First-principles data

We ran ωB97M-V//ωB97X-D3(BJ) on gaseous FeCp(CO) (name: carbonyl(cyclopentadienyl)iron) (remark: spin-contaminated) and found that its Fe(3d) character of the attached electron's orbital at the anion's equilibrium geometry is 78 %, its Fe(4s) character of the attached electron's orbital at the anion's equilibrium geometry is 11 %, its C(2p) character of the attached electron's orbital at the anion's equilibrium geometry is 7 % and its √⟨r²⟩ of the excess-electron orbital at the anion's equilibrium structure is 1.3 angstrom.
When Si substituting for Ni at the coincidence interface of NiAl(110) with two sheets of graphene (one solute atom per 1.04 nm², matched at 9:20 surface cells, rotated by 30°, graphene strained by 0.8% and -1.2%) is calculated with r2SCAN+rVV10 (remark: not checked against measurements; an idealized interface, with no sites tried inside the graphene; a lower, rearranged form isn't counted), the E_seg,FS (substitutional site in bulk NiAl, solute on the NiAl fracture surface, negative if favourable) is -1.42 eV.
When loss of one H atom from adsorbed CH3CH2CH3 to the surface, forming CH3CHCH3* and H*, on Al-terminated Al3Ti(110) is calculated with harmonic transition-state theory on RPBE//rev-vdW-DF2 (remark: the reactant is unbound in this method, so this means little), the base-10 logarithm of the forward reaction rate constant in s⁻¹ at 200 °C is -5.9, the base-10 logarithm of the forward reaction rate constant in s⁻¹ at 300 °C is -2.8 and the base-10 logarithm of the forward reaction rate constant in s⁻¹ at 400 °C is -0.6.
We ran r2SCAN-D4//rev-vdW-DF2 on solid Co(C6H10)(C5H5) (C6H10 has SMILES C=C(C)C(=C)C) (molecular crystal, space group P21/c, 4 formula units per primitive cell) (remark: the same calculation in rev-vdW-DF2 missed its lab check on differences between like compounds; melting and decomposition are ignored; this method overstates metal-organics' vapor pressures, on average over tenfold; a very soft mode may overstate the entropy and pressure) and found that its log₁₀[p_vap(0 °C)/Pa] is 1.2, its log₁₀[p_vap(25 °C)/Pa] is 2.4, its log₁₀[p_vap(50 °C)/Pa] is 3.4, its log₁₀[p_vap(100 °C)/Pa] is 5.0 and its temperature for a sublimation pressure of 1 Torr is 293 K.
When Mg_Sn in rutile tin dioxide (charge 0, spin 1, about C2v symmetry, nucleus: O with 2 Sn at 2.03 Å and 1 Mg at 2.07 Å, 2.89 Å from the atom with the most spin, mean of 2 alike) is calculated with HSE06, the local p-channel spin population (PAW-sphere projection) is 0.036 electrons.
When the gas-phase reaction GeMe2(NMe2)2 → GeMe2(NMe2) + NMe2 is calculated with r2SCAN-D4//PBE0-D3(BJ) (remark: not checked against measurements), the reaction enthalpy for bond cleavage at 298 K is 272.1 kJ/mol.
We ran r2SCAN+rVV10 on Ni5/Cu(100) (lowest-energy structure found, unreacted with the surface) (remark: this method missed its lab check; a larger cell may hold a lower, longer shape) and found that its energy to remove one atom from the cluster as an isolated adatom is 0.54 eV.
When the gas-phase dissociative ionization e⁻ + FeCp(CO) → Fe(CO) + Cp⁺ + 2 e⁻ is calculated with r2SCAN-D4//ωB97X-D3(BJ) (remark: not checked against measurements; a ground state's spin is unsure), the thermochemical reaction threshold ΔE(0 K) is 12.23 eV.
We ran r2SCAN+rVV10 on rescaled rev-vdW-DF2 geometries on B_Rh in the outermost atomic layer of Rh(111) (structural relaxation displaces boron from the site) (remark: the same calculation in rev-vdW-DF2 missed its lab check on pure metals; the slab may have a lower magnetic state) and found that its E_subst for B replacing Rh, with μ(B) = E(BH3, gas) − (3/2)E(H2, gas) and μ(Rh) = E(solid Rh) per atom is -0.60 eV and its E_seg (vs. equivalent site 4.3 Å deep, negative when this site is preferred) is -0.86 eV.
When aqueous [WO(C2O4)(OH)2(H2O)] (distorted octahedral, singlet, ligand bound by 2 carboxyl O; ligand, in any protonation state: oxalate) is calculated with B3LYP-D4/C-PCM with no outer waters, the bond length r(O-H) at the H bearing the most positive charge is 0.972 angstrom, the E_ZPE is 214.2 kJ/mol and the CN(W) is 6.
We ran transition-state theory on optB88-vdW//r2SCAN+rVV10 on the reaction [C4H9S]* + WCl5 → Cl* + [C4H9S]WCl4 at a full inhibitor layer of butanethiol (bound by BuSH → C4H9S* + ½ H2; 5.6 per nm²), less one molecule per cell, on TiN(100) (clean surface) (surface cell area 1.78 nm², p = 10 Pa) (remark: not checked against measurements; from a constrained structure, not a true saddle; the reference layer relaxed to a lower form; the top may be a constrained point on the way into the layer; with estimated vibrations) and found that its log10 of the reactive sticking probability at 400 °C is -7.0.
When dissociative electron capture by gaseous HfCl3(O2CH) to give HfCl2(O2CH)⁻ and atomic chlorine is calculated with r2SCAN-D4//ωB97X-D3(BJ) (remark: not checked against measurements), the thermochemical reaction threshold ΔE(0 K) is 4.20 eV.
When a C atom (in C9H17HfN2; bonded to H, 2 C and Hf; one of 5 alike) of the adsorbed product of the step O-H* + HfCp(NMe2)3 → O-Hf(C5H5)(NMe2)2* + HNMe2 on α-cristobalite SiO2(101) with 4.9 single silanols per nm² (coverage 0.61 per nm²) is calculated with HSE06 ΔSCF on r2SCAN+rVV10 geometries (remark: its lab check passed, but had no case like this; the product may have lower forms), the BE(C 1s) relative to E_vac of the surface prior to adsorption (single-line experimental calibration) is 290.37 eV.
We ran HSE06 on r2SCAN geometries on an O atom (neighbours Ga at 1.88 Å (which has 4 O), Zn at 2.02 Å (4 O), Zn at 2.04 Å (4 O), In at 2.23 Å (3 O); 4.66 Å from the defect) at an O vacancy holding one H (charge 0; as H on metal; the missing O was bonded to 3 In and 1 Ga; nearest metals Ga at 1.9 Å, In at 2.6 Å, In at 2.6 Å, In at 3.2 Å and Ga at 3.2 Å) in amorphous InGaZnO4 with a low mass density of 5.53 g cm⁻³ (remark: not checked against measurements; a learned potential made the glass; this form is never the stable one in HSE06) and found that its ¹⁷O isotropic hfcc is -52.4 MHz, its principal value of A(¹⁷O) with the smallest magnitude is -38.7 MHz, its intermediate-magnitude ¹⁷O A-tensor principal component is -38.8 MHz and its principal ¹⁷O hyperfine coupling constant of largest magnitude is -79.6 MHz.
When SiH4 adsorbed on bare zinc-blende ZnS(110) (molecular adsorption, coverage 0.82 nm⁻²) is calculated with r2SCAN+rVV10, the surface deformation energy is 0.04 eV, the E_def(adsorbate) is 0.02 eV, the interaction energy of adsorbate and substrate frozen in their adsorbed geometries is -0.45 eV, the non-local van der Waals contribution to the adsorption energy is -0.16 eV, the ΔZPE of adsorption is 0.05 eV and the highest harmonic wavenumber of the adsorbate is 2262 cm^-1.
We ran BEEF-vdW on rev-vdW-DF2 geometries on an ordered monolayer of the alcohol C10H5F17O (R-OH → RO* + H*, R = 1H,1H,2H,2H-perfluorodecyl, H* on a surface anion) on bare monoclinic HfO2(-111) substrate (remark: this kind of calculation missed its lab check; at one density or more, protons moved, so the layer isn't quite the equation's product) and found that its packing density with the lower energy per molecule (2.29 vs. 3.44) is 2.29 molecules/nm².
We ran RPBE//rev-vdW-DF2 on O2 adsorbed on RhAl(110) exposing both Al and Rh atoms (remark: the same calculation in rev-vdW-DF2 missed its lab check; some starts fell apart, so it may be short-lived) and found that its adsorption energy, with more negative values meaning stronger binding is -0.70 eV and its energy of formation from H2O(g) and H2(g) is 4.02 eV.
We ran B2GP-PLYP-D3(BJ)//ωB97X-D3(BJ) on the removal of OH from gaseous BF2(OH) to leave BF2 (remark: not checked against measurements) and found that its 0 K bond dissociation energy is 6.37 eV.
We ran harmonic transition-state theory on optB88-vdW//rev-vdW-DF2 on the decomposition of the SiF adsorbate to F and Si adatoms on molybdenum (321) (remark: the same calculation in rev-vdW-DF2 missed its lab check on barriers) and found that its base-10 logarithm of the forward reaction rate constant in s⁻¹ at 200 °C is 7.5, its base-10 logarithm of the forward reaction rate constant in s⁻¹ at 300 °C is 8.4, its base-10 logarithm of the forward reaction rate constant in s⁻¹ at 400 °C is 9.0 and its common logarithm of the rate constant of the back reaction in s⁻¹ per site, at 300 °C and unit coverages is 2.3.
When the reaction N-H* + PH3 → N-PH2* + H2 on a-Si2N2O with NH2, OH and NH surface densities of 1.7, 3.4 and 3.4 nm⁻² (surface cell area 1.18 nm², p = 10 Pa) is calculated with transition-state theory on rev-vdW-DF2//r2SCAN+rVV10 (remark: this method missed its lab check on sticking probabilities; its edge-sharing tetrahedra may be unusually reactive; one patch of a glass that a learned potential made; the slab has a lower form), the log10 of the rate constant from the adsorbed state in s⁻¹ at 250 °C is -10.4.
When wurtzite AlN containing 8.33 at.% chromium relative to total cations (stress-free, single Al44Cr4N48 special quasirandom structure, collective polarization reversal through the hexagonal-BN-like intermediate) is calculated with r²SCAN (remark: the same calculation in r2SCAN+rVV10 missed its lab check; an electronic state is unsure; real films switch at far lower fields), the forward intrinsic coercive field (maximum-slope estimate from the switching path) is 24.3 MV/cm and the intrinsic coercive field from max. dE/dP along the path, backward switching is 24.6 MV/cm.
When sulfur replacing ruthenium at a Σ9 (221)/[1-10] symmetrical tilt grain boundary in RuAl with the CsCl structure (boundary loaded with 3.75 solute atoms per nm²) is calculated with LAK + Landauer transport (remark: the same calculation in r2SCAN missed its lab check on pure metals' clean boundaries; the solute changed the boundary's structure; may not be converged), the increase in resistance-area product over the clean boundary is 0.97 fΩ m², the areal resistance is 1.87 fΩ m², the R̄ is 72.0 % and the Landauer conductance per unit cross-sectional area is 0.3851 ×10¹⁵ S/m².
We ran ωB97M-V/SMD//B3LYP-D4 with 12 explicit outer waters on the dication [Ru(C6H5O)(H2O)5]²⁺ in water (octahedral, doublet, ligand bound by 1 phenolic O; ligand, in any protonation state: phenolate) and found that its Σq_IAO(outer H2O) is 0.69 e.
When a Si atom (bonded to 3 N at 1.86 to 2.04 Å; 0.0 Å from the defect's centre; 1.0 Å into the amorphous Si3N4 from the interface at the N face (000-1) of Al0.25Ga0.75N) at a Si dangling bond (backed by three N) (charge -1; 1.0 Å into the amorphous Si3N4 from the interface at the N face (000-1) of Al0.25Ga0.75N) in a stack of Si3N4/Al0.25Ga0.75N (polar faces) is calculated with r2SCAN ΔSCF on HSE06 geometries (remark: atoms' shifts narrowly missed their lab check; one small model of the interface; the frozen core made Si's shifts 12% too large in test molecules), the core-level shift (CLS) of Si 2p from its mean binding energy inside the pristine (defect-free) amorphous Si3N4 is -1.93 eV.